First-principles data

| formula | symmetry | case | theory | remark | principal ²⁷Al hyperfine coupling of smallest magnitude [MHz] | ²⁷Al principal hyperfine constant Aii (middle in magnitude) [MHz] | largest-magnitude principal value of the ²⁷Al hyperfine tensor [MHz] |
|---|---|---|---|---|---|---|---|
| wurtzite AlN | P63mc | Hg on Al's site, charge +1, spin 1, about Cs symmetry, nucleus: Al with 4 N at 1.88 to 1.90 Å, 1.9 Å from the atom with the most spin | HSE06 | the isotropic part lacks core polarization | -8.62 | -9.72 | -10.1 |
| α-alumina | R3̄c | N_O–Ga_Al pair, charge 0, spin 1/2, about C1 symmetry, nucleus: Al with 5 O at 1.84 to 2.02 Å and 1 N at 2.01 Å, 2.01 Å from the atom with the most spin | HSE06 | the isotropic part lacks core polarization | 1.14 | 1.22 | 13.1 |